When Mg solute atom at the [1-10]-axis Σ11 symmetric tilt CSL boundary on the (113) plane of fcc Rh (substituting for Rh 1.3 Å from the boundary plane, one solute atom per 0.84 nm²) is calculated with DFT (r2SCAN) (remark: this method missed its lab check), the energy change on moving the solute from a substitutional site in bulk Rh to the segregation site is -0.11 eV.